Simulation summary

TaN (space group P6̄m2), (112̄0)-oriented surface, WC-type structure, 16.1 Å slab, with a stepped cut in a cell of 2.88 × 10.17 Å, on one of the slab's two faces, for the Ta atom 1.46 Å below the outermost atom by r2SCAN (remark: r2SCAN probably overstates the clean faces' magnetism) -> Bader charge 2.03 e, shortest Ta-N distance 2.129 Å